Calculated properties

VTaP2 [Pmc21, #26]
functional: r²SCAN
mean density of states in a window of roughly ±0.2 eV centred on E_F: 0.447 states/eV per atom

YWO4 [Cmmm, #65], -3% equibiaxial strain in (001), other strain components zero
functional: AM05
mean density of states in a window of roughly ±0.2 eV centred on E_F: 0.388 states/eV per atom

Sr2NiGe [R3m, #160]
functional: GGA-PBEsol
mean density of states in a window of roughly ±0.2 eV centred on E_F: 0.871 states/eV per atom
average band velocity magnitude at E_F: 2.442 10⁵ m/s
Voigt–Reuss–Hill shear modulus: 10.83 GPa
VRH-averaged elastic modulus E: 28.47 GPa
stiffness matrix element C11: 68.52 GPa
stiffness matrix element C12: 25.56 GPa

YPt3P [P4mm, #99]
functional: optB86b-vdW
mean density of states in a window of roughly ±0.2 eV centred on E_F: 0.473 states/eV per atom

TaMo2 [Cmme, #67]
functional: OFR2
mean density of states in a window of roughly ±0.2 eV centred on E_F: 0.558 states/eV per atom

TaRu3 [P63/mmc, #194]
functional: vdW-DF3-opt1
mean density of states in a window of roughly ±0.2 eV centred on E_F: 1.255 states/eV per atom

Ta3Au [P4/mmm, #123]
functional: WC
mean density of states in a window of roughly ±0.2 eV centred on E_F: 0.918 states/eV per atom
average band velocity magnitude at E_F: 3.649 10⁵ m/s
orientationally averaged unscreened plasma frequency: 4.909 eV
unscreened plasma energy in the basal plane: 4.795 eV
ħω_p,c: 5.128 eV
(ρλ)_avg over directions: 9.460 10⁻¹⁶ Ω m²

Zr3AgAl3Si2 [P-62m, #189]
functional: GGA-PBEsol
mean density of states in a window of roughly ±0.2 eV centred on E_F: 0.663 states/eV per atom
Voigt–Reuss–Hill shear modulus: 53.40 GPa
VRH-averaged elastic modulus E: 141.2 GPa
stiffness matrix element C11: 182.7 GPa
stiffness matrix element C12: 113.0 GPa
stiffness matrix element C13: 101.8 GPa

ZrZn5 [Cmmm, #65]
functional: r²SCAN
mean density of states in a window of roughly ±0.2 eV centred on E_F: 0.341 states/eV per atom

HfTi3Ga2 [P-3m1]
functional: DFT-LDA
mean density of states in a window of roughly ±0.2 eV centred on E_F: 1.083 states/eV per atom

NiZn3 [I4/mmm, #139]
functional: GGA-PBEsol
mean density of states in a window of roughly ±0.2 eV centred on E_F: 0.285 states/eV per atom
average band velocity magnitude at E_F: 7.965 10⁵ m/s
orientationally averaged unscreened plasma frequency: 6.377 eV
unscreened plasma energy in the basal plane: 6.956 eV
ħω_p,c: 5.022 eV
(ρλ)_avg over directions: 10.31 10⁻¹⁶ Ω m²

VS2 [R3m], -1.2% uniaxial strain along [1-100]
functional: r²SCAN+rVV10
mean density of states in a window of roughly ±0.2 eV centred on E_F: 0.210 states/eV per atom
average band velocity magnitude at E_F: 1.471 10⁵ m/s
near-E_F spin polarization: -72.05 %
largest local magnetic moment (spin contribution): 0.955 μB
energy relative to the unstrained structure: 1.314 meV/atom
stress along the uniaxial loading direction (positive for tension): -1.995 GPa

TiMo5Sb2 [P-4m2, #115]
functional: r²SCAN
mean density of states in a window of roughly ±0.2 eV centred on E_F: 0.533 states/eV per atom

Ta3Cu2 [I4/mmm, #139], at a pressure of 4 GPa
functional: r²SCAN+SOC
mean density of states in a window of roughly ±0.2 eV centred on E_F: 0.537 states/eV per atom

TaW2N3 [Cm]
functional: AM05
mean density of states in a window of roughly ±0.2 eV centred on E_F: 0.428 states/eV per atom

Hf2Pt3Al [R-3m]
functional: AM05
mean density of states in a window of roughly ±0.2 eV centred on E_F: 0.884 states/eV per atom

ordered Zr2Ge0.5Si0.5 [I422, #97]
functional: r²SCAN
mean density of states in a window of roughly ±0.2 eV centred on E_F: 0.444 states/eV per atom

LuMo5 [P4/mmm, #123], -1% [100] uniaxial strain
functional: r²SCAN
mean density of states in a window of roughly ±0.2 eV centred on E_F: 0.725 states/eV per atom
energy relative to the unstrained structure: 1.658 meV/atom
stress along the uniaxial loading direction (positive for tension): -3.004 GPa

Ta3Ge5As [C2, #5]
functional: r²SCAN+SOC
mean density of states in a window of roughly ±0.2 eV centred on E_F: 0.304 states/eV per atom

TiSeTe [P63mc, #186], lattice parameters set to ZrSeTe values
functional: rVV10
mean density of states in a window of roughly ±0.2 eV centred on E_F: 0.554 states/eV per atom

YRhPO [P4/nmm, #129]
functional: r²SCAN
mean density of states in a window of roughly ±0.2 eV centred on E_F: 0.485 states/eV per atom

Sb2Se [P4/nmm, #129]
functional: SCAN+rVV10
mean density of states in a window of roughly ±0.2 eV centred on E_F: 0.440 states/eV per atom

Sb3Se2 [R-3m, #166], -3.6% equibiaxial strain in (0001), other strain components zero
functional: GAM
mean density of states in a window of roughly ±0.2 eV centred on E_F: 0.701 states/eV per atom
energy relative to the unstrained structure: 21.57 meV/atom
⟨σ_∥⟩ (tension positive): -3.254 GPa

ordered W1.5Mo1.5Al [P-4m2, #115]
functional: HSE
mean density of states in a window of roughly ±0.2 eV centred on E_F: 0.571 states/eV per atom

Fe2Pd4CuPt [Cmmm], at 4 GPa
functional: AM05
mean density of states in a window of roughly ±0.2 eV centred on E_F: 0.706 states/eV per atom
near-E_F spin polarization: -38.63 %
largest local magnetic moment (spin contribution): 3.182 μB

TiZrGe [I4/mmm, #139]
functional: r²SCAN
mean density of states in a window of roughly ±0.2 eV centred on E_F: 0.647 states/eV per atom
orientationally averaged unscreened plasma frequency: 4.078 eV
unscreened plasma energy in the basal plane: 4.449 eV
ħω_p,c: 3.209 eV
(ρλ)_avg over directions: 13.79 10⁻¹⁶ Ω m²
product of resistivity and electron mean free path in the ab plane: 11.91 10⁻¹⁶ Ω m²

PtPdSe4 [C2/m]
functional: HSE06+D3(BJ)
mean density of states in a window of roughly ±0.2 eV centred on E_F: 0.216 states/eV per atom

Sc2Mn2Ni3Rh [Fmmm]
functional: HSE
remark: doubtful: the cell isn't fully relaxed
mean density of states in a window of roughly ±0.2 eV centred on E_F: 0.242 states/eV per atom
near-E_F spin polarization: -11.15 %
largest local magnetic moment (spin contribution): 4.244 μB

ordered Cd0.75Hg0.25O [Pm-3m, #221]
functional: DFT-LDA
mean density of states in a window of roughly ±0.2 eV centred on E_F: 0.110 states/eV per atom

SrLaPt2As2 [P-3m1]
functional: SCAN
mean density of states in a window of roughly ±0.2 eV centred on E_F: 0.324 states/eV per atom

CuTaN2 [P4/mmm, #123]
functional: GGA-PBEsol
mean density of states in a window of roughly ±0.2 eV centred on E_F: 0.412 states/eV per atom
average band velocity magnitude at E_F: 5.746 10⁵ m/s
orientationally averaged unscreened plasma frequency: 6.693 eV
unscreened plasma energy in the basal plane: 6.904 eV
ħω_p,c: 6.248 eV
(ρλ)_avg over directions: 7.593 10⁻¹⁶ Ω m²

CaYIrRh3 [R3m], +1.2% shear strain between [0001] and [1-100]
functional: DFT-LDA
mean density of states in a window of roughly ±0.2 eV centred on E_F: 0.860 states/eV per atom